formula & space group & case & method & result \\
\hline
orthorhombic Li$_{3}$TaSe$_{2}$Te$_{2}$ & Cmm2 & - & MACE-MPA-0 (machine-learned potential) & average volume per atom 34 Å^3/atom \\
Al3GaN2As2 & Fmm2 & - & PBE & formation energy -0.5 eV/atom \\
8H-SiC & P63mc & -0.8% biaxial strain in the (0001) plane & PBE & relative change in the (0001) interplanar spacing 0.166 % \\
tetragonal ordered Sn$_{0.25}$Si$_{0.25}$Ge$_{0.5}$ & P$\bar{4}$m2 & - & r2SCAN & calculated E$_{g}$^dir 0.198 eV \\
cubic Mo$_{2}$Cr$_{21}$C$_{6}$ & Fm$\bar{3}$m & - & PBE & calculated k-mesh bandgap (can be wider than the actual bandgap, values under 0.1 eV given as 0) 0.00 eV \\
orthorhombic Zr$_{2}$CN & Fmmm & - & PBEsol & formation energy -1.5 eV/atom \\
trigonal TaNbC & P$\bar{3}$m1 & - & MACE-MPA-0 (machine-learned potential) & formation energy -0.6 eV/atom \\
NbMo2CrN4 & P-3m1 & - & WC & density of states within about 0.2 eV of the Fermi energy 0.429 states/eV per atom \\
tetragonal SnZnSeTe & P4/mmm & - & PET-MAD-S 1.6 (machine-learned potential) & average volume per atom 25 Å^3/atom \\
rhombohedral Co$_{3}$AsO$_{7}$ & R3m & - & PBE+U & max. atomic spin moment m$_{s}$ 2.980 μ_B \\
trigonal Hf$_{4}$S$_{2}$Se$_{3}$Te$_{3}$ & P3m1 & +2% uniaxial strain along [1-100] & PBE+D3(BJ) & density of states within about 0.4 eV of the Fermi energy 0.185 states/eV per atom; energy difference ΔE with respect to the unstrained lattice 2.618 meV atom⁻¹; uniaxial stress (tension positive) 1.773 GPa \\
monoclinic W$_{2}$Mo$_{2}$STe$_{7}$ & Pm & +2% uniaxial strain along [100] & rev-vdW-DF2 & average volume per atom 25 Å^3/atom \\